Simulation summary

* CoSi2 (Fm-3m), cubic fluorite phase, [111] tensile loading, zero lateral and shear stresses: r2SCAN (remark: the structure may change to another form before the highest stress; past the first instability in r2SCAN) Cauchy stress at 25% tensile strain 34.7 GPa, Cauchy stress at 27.5% tensile strain 36.5 GPa, Cauchy stress at 30% tensile strain 37.9 GPa, Cauchy stress at 32.5% tensile strain 38.6 GPa, Cauchy stress at 35% tensile strain 38.2 GPa, Cauchy stress at 37.5% tensile strain 36.3 GPa
* Si (Fd-3m), uniaxial tension along [111] superimposed on a constant hydrostatic tensile stress of 2 GPa, other stress components relaxed, stress and strain relative to the hydrostatic state: r2SCAN Cauchy stress at 1% tensile strain 1.83 GPa, Cauchy stress at 2.5% tensile strain 4.48 GPa, Cauchy stress at 5% tensile strain 8.55 GPa, Cauchy stress at 7.5% tensile strain 12.1 GPa, Cauchy stress at 10% tensile strain 15.1 GPa, Cauchy stress at 12.5% tensile strain 17.3 GPa
* NiAl (Pm-3m), in uniaxial strain normal to (100), lateral lattice held: PBEsol (remark: past the first instability in r2SCAN) Cauchy stress at 39% tensile strain 31.9 GPa, Cauchy stress at 42% tensile strain 32.6 GPa, Cauchy stress at 45% tensile strain 33.2 GPa, Cauchy stress at 48% tensile strain 33.8 GPa, Cauchy stress at 51% tensile strain 34.2 GPa, Cauchy stress at 54% tensile strain 34.3 GPa
* ZnO (P6_3mc), wurtzite-type, stretched along [2-1-10] with transverse and shear stresses relaxed to zero: PBEsol Cauchy stress at 15% tensile strain 15.2 GPa, Cauchy stress at 17.5% tensile strain 16.1 GPa, Cauchy stress at 20% tensile strain 15.6 GPa
* TiN (Fm-3m), uniaxial tension along [100] superimposed on a constant hydrostatic tensile stress of 2 GPa, other stress components relaxed, stress and strain relative to the hydrostatic state: PBEsol (remark: past the first instability in r2SCAN) Cauchy stress at 10% tensile strain 32.3 GPa, Cauchy stress at 12.5% tensile strain 33.9 GPa, Cauchy stress at 15% tensile strain 33.9 GPa, Cauchy stress at 17.5% tensile strain 32.9 GPa
* Pd (Fm-3m), in tension along [110], other stresses relaxed: PBEsol Cauchy stress at 1% tensile strain 1.31 GPa, Cauchy stress at 2.5% tensile strain 2.69 GPa, Cauchy stress at 5% tensile strain 3.85 GPa, Cauchy stress at 7.5% tensile strain 4.47 GPa, Cauchy stress at 8.8% tensile strain 4.71 GPa, Cauchy stress at 10% tensile strain 4.77 GPa
* GaAs (F-43m), in uniaxial strain normal to (110), lateral lattice held: r2SCAN Cauchy stress at 18% tensile strain 14.1 GPa, Cauchy stress at 21% tensile strain 14.6 GPa, Cauchy stress at 24% tensile strain 14.8 GPa, Cauchy stress at 27% tensile strain 14.8 GPa, Cauchy stress at 30% tensile strain 14.4 GPa
* Rh (Fm-3m), in uniaxial strain normal to (111), lateral lattice held: RPBE Cauchy stress at 1.2% tensile strain 5.37 GPa, Cauchy stress at 3% tensile strain 12.4 GPa, Cauchy stress at 6% tensile strain 21.4 GPa, Cauchy stress at 9% tensile strain 27.8 GPa
* Al (Fm-3m), pulled along [111] under a steady isostatic pressure of 8 GPa, otherwise free to deform, stress and strain zeroed after pressurization: PBEsol Cauchy stress at 1% tensile strain 1.43 GPa, Cauchy stress at 2.5% tensile strain 3.41 GPa, Cauchy stress at 5% tensile strain 6.37 GPa, Cauchy stress at 7.5% tensile strain 8.99 GPa, Cauchy stress at 10% tensile strain 11.3 GPa, Cauchy stress at 12.5% tensile strain 13.2 GPa
* Ge (Fd-3m), in tension along [211], other stresses relaxed: r2SCAN Cauchy stress at 15% tensile strain 13.6 GPa, Cauchy stress at 17.5% tensile strain 14.3 GPa, Cauchy stress at 20% tensile strain 14.5 GPa, Cauchy stress at 22.5% tensile strain 14.1 GPa
* NiSi (Pnma), MnP-type structure, axes b < a < c, in tension along [100], other stresses relaxed: r2SCAN (remark: not well converged with the k-mesh, so an early peak may not be real) Cauchy stress at 1% tensile strain 1.71 GPa, Cauchy stress at 2.5% tensile strain 3.61 GPa, Cauchy stress at 3.1% tensile strain 4.44 GPa, Cauchy stress at 3.8% tensile strain 5.18 GPa, Cauchy stress at 4.1% tensile strain 5.26 GPa
* LiTaO3 (R3c), LiNbO3 structure, under uniaxial tensile stress along [2-1-10]: r2SCAN Cauchy stress at 10% tensile strain 13.1 GPa, Cauchy stress at 12.5% tensile strain 12.9 GPa, Cauchy stress at 15% tensile strain 12.5 GPa
* WSi2 (I4/mmm), C11b-type, uniaxial deformation normal to the (001) plane, zero transverse strain: RPBE (remark: past the first instability in r2SCAN) Cauchy stress at 12% tensile strain 33.2 GPa, Cauchy stress at 15% tensile strain 34.7 GPa, Cauchy stress at 16.3% tensile strain 35.0 GPa, Cauchy stress at 18% tensile strain 34.6 GPa, Cauchy stress at 21% tensile strain 33.4 GPa
* Ru (P6_3/mmc), tensile loading in the [10-11] direction, uniaxial stress state: PBEsol Cauchy stress at 1% tensile strain 5.09 GPa, Cauchy stress at 2.5% tensile strain 12.2 GPa, Cauchy stress at 5% tensile strain 21.9 GPa, Cauchy stress at 7.5% tensile strain 28.5 GPa, Cauchy stress at 8.8% tensile strain 30.1 GPa, Cauchy stress at 10% tensile strain 30.7 GPa
* RuAl (Pm-3m), in uniaxial strain normal to (110), lateral lattice held: RPBE (remark: past the first instability in r2SCAN) Cauchy stress at 18% tensile strain 31.3 GPa, Cauchy stress at 21% tensile strain 32.6 GPa, Cauchy stress at 24% tensile strain 33.2 GPa, Cauchy stress at 27% tensile strain 33.1 GPa, Cauchy stress at 30% tensile strain 32.4 GPa
* Au (Fm-3m), tensile loading in the [110] direction, uniaxial stress state: r2SCAN (remark: so low a stress is rough, and there may be a later peak) Cauchy stress at 7.5% tensile strain 0.83 GPa